Crystal	Case	Method	Remark	Result
product complex of the gas-phase oxygen transfer MoO2Br2 + CO → MoOBr2 + CO2	in the singlet electronic state	ωB97X-D3(BJ)	spin-contaminated	Mo–O distance (bond broken in the reaction) 2.40 Å; Mo-O Mayer bond order (bond broken by the reaction) 0.14; r_C–O (bond formed during the reaction) 1.18 Å; Mayer bond order of the C–O bond formed in the reaction 1.78
the gas-phase reaction Mo(MeCp)(CO)2(NO) + Si(OH)4 → Mo(OSi(OH)3)(CO)2(NO) + MeCpH	second reactant: a molecular model of a silanol, in a model with no Si-H; surface modeled: silica; MeCpH: 1-methylcyclopentadiene	ωB97X-D3(BJ)	the new group bends back onto the metal, which a surface may not allow	length of the newly formed Mo–O bond in the first product 2.05 Å; MBO(Mo–O) for the new bond in the first product 0.55; q_Mo (Hirshfeld, product 1) 0.50 e
gas-phase reaction MoOF₄ + HCOOH → MoO(HCOO)F₃ + HF	-	ωB97X-D3(BJ)	-	length of the newly formed Mo–O bond in the first product 2.01 Å; MBO(Mo–O) for the new bond in the first product 1.06; q_Mo (Hirshfeld, product 1) 1.08 e; new H–F bond length in the second product 0.93 Å; Mayer bond order of the new H-F bond in the second product 0.97
gaseous Mo(dmae)⁺	quintet, cation of: (2-dimethylaminoethoxo)molybdenum	ωB97X-D3(BJ)	-	internuclear separation R(Mo–O) 1.892 Å; internuclear separation R(Mo–N) 2.158 Å; bond angle ∠(N–Mo–O) 83 deg
gaseous MoOCl(NMe2)	name: chloro(dimethylamido)oxomolybdenum	ωB97X-D3(BJ)	a ground state's spin is unsure	internuclear separation R(Mo–O) 1.659 Å; internuclear separation R(Mo–Cl) 2.302 Å; internuclear separation R(Mo–N) 1.925 Å; bond angle ∠(Cl–Mo–N) 114 deg; bond angle ∠(Cl–Mo–O) 120 deg; bond angle ∠(N–Mo–O) 123 deg
gaseous MoO2Me	name: methyldioxomolybdenum	ωB97X-D3(BJ)	-	Mo(center)–O(ligand) distance 1.674 Å; internuclear separation R(Mo–C) 2.097 Å; bond angle ∠(C–Mo–O) 112 deg; angle subtended at Mo by two O atoms 112 deg
gas-phase reaction MoO<sub>2</sub>Cl<sub>2</sub> + HCOOH → MoO<sub>2</sub>(HCOO)Cl + HCl	-	ωB97X-D3(BJ)	-	length of the newly formed Mo–O bond in the first product 2.15 Å; MBO(Mo–O) for the new bond in the first product 0.97; q_Mo (Hirshfeld, product 1) 0.94 e; new H–Cl bond length in the second product 1.28 Å; Mayer bond order of the new H-Cl bond in the second product 0.99
gas-phase protolysis MoO2Cl2 + CH3CH(CH3)OH → MoO2(CH3CH(CH3)O)Cl + HCl	-	ωB97X-D3(BJ)	-	length of the newly formed Mo–O bond in the first product 1.84 Å; MBO(Mo–O) for the new bond in the first product 0.97; q_Mo (Hirshfeld, product 1) 0.93 e; new H–Cl bond length in the second product 1.28 Å; Mayer bond order of the new H-Cl bond in the second product 0.99
transition state of the gas-phase oxygen transfer MoO2Br2 + CO → MoOBr2 + CO2	on the S = 1 surface	ωB97X-D3(BJ)	-	breaking Mo–O bond length 1.93 Å; Mo-O Mayer bond order (breaking bond) 0.84; C-O distance (forming bond) 1.86 Å; Mayer bond order of the incipient C···O bond 0.32
gas-phase protolysis Mo(CH2CHCH2)Cp(CO)2 + HCOOH → Mo(CH2CHCH2)(HCOO)(CO)2 + CpH	-	ωB97X-D3(BJ)	-	length of the newly formed Mo–O bond in the first product 2.15 Å; MBO(Mo–O) for the new bond in the first product 0.85; q_Mo (Hirshfeld, product 1) 0.52 e; new H–C bond length in the second product 1.11 Å; Mayer bond order of the new H-C bond in the second product 0.92
transition state 2 for aqueous-phase rupture of the Mo–O bond by Cl⁻ in a MoO<sub>2</sub>(OH)-OMoO<sub>2</sub>OH cluster representing MoO<sub>3</sub>	3 further explicit waters, etchant at 1 mol/L, a path on which the metal first binds the new group; at this point: Mo-O breaks	B3LYP-D4/C-PCM	the vibrations don't confirm a saddle	distance between the central Mo and the leaving O 3.107 Å; magnitude of the imaginary vibrational frequency 18 cm^-1